Within DFT (r2SCAN), K at the Σ5 (310)[001] symmetric tilt grain boundary in fcc Au (one solute atom per 0.54 nm²) (remark: not checked against measurements) is found to have a surface segregation energy from a substitutional site in bulk Au, solute at its most stable site on either fracture surface (negative if bound) of -2.70 eV.